Simulation summary

Q: What does r2SCAN+rVV10 give for Ca$_3$Pb$_2$SnTe$_6$(131) (C2/m)?
A: The surface formation energy is 0.4 J/m².

Task: estimate the HSE06 result for ThAl$_4$C$_4$ (P$\bar{3}$m1).
Answer: calculated bandgap 0.3 eV

Task: estimate the r2SCAN+U result for barium nickel pyrophosphate (P$\bar{1}$).
Answer: shear elastic modulus 36 GPa and Young modulus 91 GPa

Task: estimate the r2SCAN+U result for K2Ba2Ni3TeO12 (P-3m1).
Answer: Wulff-averaged surface energy 0.56 J/m², Wulff area fraction of the main facet family 79 %, equilibrium morphology flatness 1, elongation of the Wulff shape 3.27, Wulff crystal sphericity 0.78 and formation energy ΔE$_f$ for a 5 nm crystallite -1.528 eV/atom

Q: What does r²SCAN give for W$_9$Au$_6$Si$_{16}$(001) (I4/mmm)?
A: The surface formation energy is 1.1 J/m².

Task: estimate the r²SCAN result for Sc$_5$In$_7$Sn$_8$ (I4/m).
Answer: formation energy -0.3 eV/atom

Q: What does r²SCAN give for Na7LiPt8As8S16 (P1)?
A: The conduction-band density of states effective mass is 1.52 m_0, the hole density-of-states effective mass is 2.51 m_0, the averaged hole mass from the r2SCAN meta-GGA is 1.12 m_0, the minimum interband spacing to the next-higher band over near-edge electron states is 0.03 eV, the smallest principal value of the conduction-band effective mass tensor is 0.44 m_0 and the heaviest principal electron mass is 1.05 m_0.

Q: What does r²SCAN give for MgZn$_2$O$_3$(10$\bar{1}$0) (P6$_3$mc)?
A: The surface formation energy is 1.2 J/m².

Q: What does r²SCAN give for the (021) surface of CuGa2O2(PO4) (C2/m)?
A: The surface formation energy is 0.6 J/m².

Q: What does HSE06 give for CsAsSe$_2$ (P2$_1$/c)?
A: The calculated direct gap E$_g$^dir is 2.35 eV and the bandgap calculated with spin–orbit coupling (SOC) is 2.31 eV.

Task: estimate the a learned potential, harmonic, on a structure that the potential relaxed and DFT didn't result for In$_{32}$Sn$_7$TeS$_{32}$ (R3).
Answer: lowest Γ-point optical phonon frequency from a machine-learned potential (negative if imaginary) 27 cm⁻¹, highest Γ-point phonon frequency without LO-TO splitting (machine-learning potential) 345 cm⁻¹, lowest cell-doubling zone-boundary phonon frequency (MLIP, imaginary modes shown as negative) 19 cm⁻¹, most negative phonon frequency (MLIP, 0 if no imaginary modes) 0 cm⁻¹, maximum phonon frequency (machine-learning potential) 349 cm⁻¹ and mean phonon frequency ⟨ω⟩ (MLIP) 176 cm⁻¹

Q: What does RPBE give for Ta₂TcB₂ (201) (P4/mbm) (remark: on (201), next to B, Ta and Tc, at a higher saddle than the lowest, with the bond at 1.67 Å)?
A: The N$_2$ dissociation TS energy (RPBE) is 0.72 eV.

Task: estimate the r2SCAN+rVV10 result for TiGe2F8 (Pc).
Answer: shear elastic modulus 15 GPa and Young modulus 36 GPa

Task: estimate the the study of adsorption in HSE06+D4 (starting from r2SCAN's structures) result for Ni$_{12}$In$_4$N$_3$(100) (Im$\bar{3}$m).
Answer: energy of adsorption of nitrogen from D4-corrected HSE06 -1.64 eV, energy of adsorption of oxygen from D4-corrected HSE06 -1.26 eV and E$_{ads}$(N) − E$_{ads}$(O) (HSE06+D4) -0.37 eV

Q: What does PBEsol give for PdSi$_9$ (R$\bar{3}$m)?
A: The average volume per atom is 20 Å³/atom.

Task: estimate the r2SCAN+rVV10 result for Cs$_3$Ba$_2$Ca$_8$Ge$_4$As$_2$ (I4/mmm).
Answer: K$_0$ 18 GPa

Q: What does r²SCAN give for Ni$_9$Zn$_2$Ga$_6$Al (R$\bar{3}$)?
A: The ρ is 8.63 g cm⁻³, the energy above the convex hull of competing phases is 19 meV atom⁻¹, the crystal binding energy relative to isolated atoms is 4.01 eV/atom and the N(E$_F$) is 0.44 per eV per atom.

Task: estimate the r²SCAN result for PtZnSn (F$\bar{4}$3m).
Answer: net magnetization 0.0 μ_B/atom

Experimentally, PbSnO3 (phase not stated) has a density of 8.1 g/cm³.
Q: What does r²SCAN give for PbSnO3 (R-3)?
A: The ρ is 7.13 g cm⁻³, the energy above the convex hull of competing phases is 20 meV atom⁻¹ and the crystal binding energy relative to isolated atoms is 4.54 eV/atom.

Task: estimate the r²SCAN result for Ag$_2$BiCuAl$_4$O$_{12}$ (P$\bar{1}$).
Answer: shear elastic modulus 118 GPa and Young modulus 299 GPa

Q: What does r²SCAN give for Ti2TaO3 (P-62m)?
A: The shear elastic modulus is 109 GPa and the Young modulus is 281 GPa.

Task: estimate the r2SCAN+U result for KMo2(PO4)3 (P212121).
Answer: formation energy of a surface O vacancy 2.88 eV

Task: estimate the r²SCAN result for Na$_2$Pd$_9$Hg(113) (P4/mmm).
Answer: vacuum work function 4.2 eV

Task: estimate the r²SCAN result for LaRu$_2$Si$_2$ (I4/mmm).
Answer: v$_F$ (rms) 5.73 10⁵ m/s, plasma energy along the a direction 3.37 eV, ħω_p,b 3.37 eV and intraband plasma frequency for c-axis polarisation 5.49 eV

Q: What does r2SCAN+rVV10 give for MgBe$_4$Se$_2$S$_3$ (C2)?
A: The formation energy is -1.2 eV/atom.

Task: estimate the r²SCAN result for SrZnGe (P6$_3$/mmc).
Answer: average volume per atom 24 Å³/atom

Q: What does r2SCAN+rVV10 give for CsGaTe$_2$ (C2/c)?
A: The net magnetization is 0.0 μ_B/atom.

Task: estimate the r2SCAN+rVV10 result for CsYCdSe3 (Cmcm).
Answer: formation energy -1.6 eV/atom

Q: What does RPBE give for Zn$_2$P(10$\bar{1}$1) (P$\bar{3}$m1)?
A: The RPBE ΔE$_{ads}$(*H) is 0.24 eV, the RPBE E$_{ad}$(OH) is 0.13 eV and the DFT-RPBE adsorption energy of atomic hydrogen minus that of OH is 0.11 eV.

Q: What does r²SCAN give for V$_2$W$_8$Mo$_2$O$_{35}$ (P1)?
A: The clamped-ion permittivity ε$_∞$ computed with the r2SCAN functional is 5.34.

Q: What does the study of adsorption in HSE06 (starting from r2SCAN's structures) give for YAg$_2$Sn$_5$Te$_8$(100) (I4/mmm)?
A: The E$_{ads}$(H) from HSE06 is -0.10 eV, the ΔE$_{ads}$(CO) at the HSE06 level is -0.16 eV and the atomic hydrogen adsorption energy minus CO adsorption energy with the HSE06 hybrid functional is 0.06 eV.

Q: What does r²SCAN give for LuTiN$_2$ (R$\bar{3}$m)?
A: The ρ is 9.34 g cm⁻³, the energy above the convex hull of competing phases is 78 meV atom⁻¹, the crystal binding energy relative to isolated atoms is 6.58 eV/atom and the N(E$_F$) is 0.34 per eV per atom.